First-principles data

With r²SCAN+rVV10, we obtain for PdSeS [P212121] a shear modulus μ of 24 GPa and an elastic modulus (E) of 62 GPa.
With r²SCAN, we obtain for V3GaN [Cmcm] a shear modulus μ of 95 GPa and an elastic modulus (E) of 236 GPa.
Calculations on Ti3Nb2B6 [Cmmm] with r²SCAN yield a shear modulus μ of 213 GPa and an elastic modulus (E) of 497 GPa.
Calculations on Bi3Mo2AsO12 [P1] with r²SCAN yield a shear modulus μ of 36 GPa and an elastic modulus (E) of 87 GPa.
Calculations on rock-salt scandium arsenide [Fm-3m] with r²SCAN+rVV10 yield a shear modulus μ of 63 GPa and an elastic modulus (E) of 154 GPa.
Calculations on FePt2 [I4/mmm] with r²SCAN yield a shear modulus μ of 85 GPa and an elastic modulus (E) of 228 GPa.
With r²SCAN, we obtain for YMgCd [P-62m] a shear modulus μ of 23 GPa and an elastic modulus (E) of 62 GPa.
With PBEsol, we obtain for Ti3NbIn2C2 [P3m1] a shear modulus μ of 105 GPa and an elastic modulus (E) of 256 GPa.
With r²SCAN, we obtain for K3Y(BO3)2 [Pnnm] a shear modulus μ of 21 GPa and an elastic modulus (E) of 57 GPa.
Calculations on BaPtBi [P-6m2] with r²SCAN+rVV10 yield a shear modulus μ of 20 GPa and an elastic modulus (E) of 54 GPa.
Calculations on TiCo3Ga2 [P-3m1] with r²SCAN yield a shear modulus μ of 102 GPa and an elastic modulus (E) of 256 GPa.
With r²SCAN, we obtain for zinc-blende GeSi a shear modulus μ of 64 GPa and an elastic modulus (E) of 153 GPa.
Calculations on ScPtAl [P-62m] with PBEsol yield a shear modulus μ of 36 GPa and an elastic modulus (E) of 98 GPa.
With r²SCAN, we obtain for Sr2PtAs2 [Immm] a shear modulus μ of 30 GPa and an elastic modulus (E) of 77 GPa.
With PBEsol, we obtain for Cs6SiS4 [P63mc] a shear modulus μ of 5 GPa and an elastic modulus (E) of 14 GPa.
Calculations on BaZr2O5 [Cmcm] with r²SCAN yield a shear modulus μ of 53 GPa and an elastic modulus (E) of 141 GPa.
With r²SCAN+rVV10, we obtain for HfAsTe [Immm] a shear modulus μ of 68 GPa and an elastic modulus (E) of 165 GPa.
Calculations on La3Pt8Ga3 [C2/m] with r²SCAN yield a shear modulus μ of 36 GPa and an elastic modulus (E) of 99 GPa.
Calculations on BaZnOTe [R3m] with r²SCAN yield a shear modulus μ of 23 GPa and an elastic modulus (E) of 60 GPa.
With r²SCAN, we obtain for Ba2GaGeN [P21/m] a shear modulus μ of 17 GPa and an elastic modulus (E) of 43 GPa.
With r²SCAN, we obtain for Sc6SbSe5 [C2/m] a shear modulus μ of 45 GPa and an elastic modulus (E) of 114 GPa.
Calculations on NaZr3N4 [Pm-3m] with r²SCAN yield a shear modulus μ of 171 GPa and an elastic modulus (E) of 412 GPa.
With PBEsol, we obtain for La7Sn3N2 [Cmmm] a shear modulus μ of 35 GPa and an elastic modulus (E) of 88 GPa.
Calculations on brownmillerite-type Sr2In2O5 with r²SCAN+rVV10 yield a shear modulus μ of 46 GPa and an elastic modulus (E) of 122 GPa.